Calculated properties

a-GaZnO (Ga:Zn = 1:1), O atom (bonded to 1 Ga and 3 Zn; 3.90 Å from the defect) at interstitial H (charge -1; as a hydroxyl; nearest metals Ga at 2.5 Å, Zn at 2.6 Å, Zn at 2.7 Å, Ga at 2.7 Å and Ga at 3.6 Å)
functional: LAK on r²SCAN geometries
remark: such values missed their lab check; a learned potential made the glass; metals trap two of the electrons; includes a lasting rearrangement of the glass
¹⁷O quadrupole coupling constant (C_Q): 1.72 MHz

non-crystalline In–Ga–Zn oxide with [In]:[Ga]:[Zn] = 2:1:3, O atom (bonded to 2 In and 1 Ga at 1.83 to 2.16 Å), undefected host, quenched structure no. 5
functional: r²SCAN
remark: such values missed their lab check; a learned potential made the glass
¹⁷O quadrupole coupling constant (C_Q): 3.85 MHz
asymmetry parameter η of the electric field gradient tensor: 0.81